First-principles data

compound & system & method & remark & result \\
\hline
the gas-phase ligand exchange Ta((CH3)3CN)(N(CH3)2)3 + BCl3 → Ta((CH3)3CN)(N(CH3)2)2Cl + BCl2N(CH3)2 & - & PBE0-D3(BJ)//ωB97X-D3(BJ) & not checked against measurements & enthalpy change of the reaction at 298 K -160.5 kJ/mol \\
protolytic elimination of HF from Ru(NH2)F4 + NH3 to form Ru(NH2)2F3 in the gas phase & - & PBE0-D3(BJ)//ωB97X-D3(BJ) & the same calculation in ωB97M-V missed its lab check on transition metals' reaction enthalpies & enthalpy change of the reaction at 298 K -65.6 kJ/mol \\
gas-phase reaction between MoO2Br2 and HBr yielding the addition product MoO(OH)Br3 & - & PW6B95-D3(BJ)//ωB97X-D3(BJ) & not checked against measurements & enthalpy change of the reaction at 298 K -0.7 kJ/mol \\
gas-phase protolysis Pt(CH3)(cod)F + HF → Pt(cod)F2 + CH4 & cod: 1,5-cyclooctadiene & PW6B95-D3(BJ)//ωB97X-D3(BJ) & the same calculation in ωB97M-V missed its lab check on transition metals' reaction enthalpies & enthalpy change of the reaction at 298 K -29.0 kJ/mol \\
bimolecular gas-phase abstraction step GeH3 + HfI4 → GeH3I + HfI3 & - & PW6B95-D3(BJ)//ωB97X-D3(BJ) & the same calculation in ωB97M-V missed its lab check on transition metals' reaction enthalpies; strong spin-orbit coupling is left out & enthalpy change of the reaction at 298 K 69.5 kJ/mol \\
gas-phase oxidative addition Ir(EtCp) + Cl2 → Ir(EtCp)Cl2 & - & PW6B95-D3(BJ)//ωB97X-D3(BJ) & the same calculation in ωB97M-V missed its lab check on transition metals' reaction enthalpies; strong spin-orbit coupling is left out & enthalpy change of the reaction at 298 K -591.0 kJ/mol \\
the gas-phase protolysis Pt(CH3O)(CH3)(cod) + CH3OH → Pt(CH3O)2(cod) + CH4 & cod: 1,5-cyclooctadiene & r2SCAN-D4//ωB97X-D3(BJ) & the same calculation in ωB97M-V missed its lab check on transition metals' reaction enthalpies & enthalpy change of the reaction at 298 K -24.8 kJ/mol \\
gas-phase abstraction Rh(EtCp)(chd) + F → Rh(cyclo[CH2CHCHCHCHCH])(EtCp) + HF & chd: 1,3-cyclohexadiene & ωB97M-V//ωB97X-D3(BJ) & this method missed its lab check on transition metals' reaction enthalpies & enthalpy change of the reaction at 298 K -223.5 kJ/mol; Gibbs free energy of reaction at 100 °C and 1 bar -233.5 kJ/mol; Gibbs free energy of reaction at 200 °C and 1 bar -236.2 kJ/mol; Gibbs free energy of reaction at 300 °C and 1 bar -238.9 kJ/mol; Gibbs free energy of reaction at 400 °C and 1 bar -241.6 kJ/mol \\
the gas-phase protolysis Hf(OH)3Cl + H2O → Hf(OH)4 + HCl & - & CCSD(T)//ωB97X-D3(BJ) & the same calculation in ωB97M-V missed its lab check on transition metals' reaction enthalpies & enthalpy change of the reaction at 298 K 37.8 kJ/mol \\
gas-phase protolysis Ni(CH2CHCH2)Cp + H2O2 → Ni(OOH)Cp + CH3CHCH2 & - & PW6B95-D3(BJ)//ωB97X-D3(BJ) & the same calculation in ωB97M-V missed its lab check on transition metals' reaction enthalpies & enthalpy change of the reaction at 298 K -1.1 kJ/mol \\
reaction of gaseous Ru(CH2CHCH2)2(cod) with SiH2Cl2 to give Ru(CH2CHCH2)(cod)Cl and SiH2ClCH2CHCH2 & cod: 1,5-cyclooctadiene & r2SCAN-D4//ωB97X-D3(BJ) & not checked against measurements & enthalpy change of the reaction at 298 K 70.9 kJ/mol \\
the gas-phase protolysis WH3(O)F + H2 → WH4(O) + HF & - & r2SCAN-D4//ωB97X-D3(BJ) & the same calculation in ωB97M-V missed its lab check on transition metals' reaction enthalpies & enthalpy change of the reaction at 298 K 200.3 kJ/mol \\
gas-phase silylation reaction PtCl2(CO)2 + Si2Cl6 → Pt(SiCl3)Cl(CO)2 + SiCl4 & - & ωB97M-V//ωB97X-D3(BJ) & not checked against measurements & enthalpy change of the reaction at 298 K -134.4 kJ/mol; Gibbs free energy of reaction at 100 °C and 1 bar -131.4 kJ/mol; Gibbs free energy of reaction at 200 °C and 1 bar -130.7 kJ/mol; Gibbs free energy of reaction at 300 °C and 1 bar -130.1 kJ/mol; Gibbs free energy of reaction at 400 °C and 1 bar -129.5 kJ/mol \\
vapor-phase ligand metathesis of Sn(CH3)4 with AlCl3 giving Sn(CH3)3Cl and Al(CH3)Cl2 & - & PW6B95-D3(BJ)//ωB97X-D3(BJ) & not checked against measurements & enthalpy change of the reaction at 298 K 5.3 kJ/mol \\
vapor-phase ligand metathesis of MoH2Cl2 with AlH3 giving MoH3Cl and AlH2Cl & - & PBE0-D3(BJ)//ωB97X-D3(BJ) & not checked against measurements & enthalpy change of the reaction at 298 K -10.6 kJ/mol \\
protolytic elimination of HF from GaF3 + H2O2 to form Ga(OOH)F2 in the gas phase & - & r2SCAN-D4//ωB97X-D3(BJ) & - & enthalpy change of the reaction at 298 K 20.8 kJ/mol \\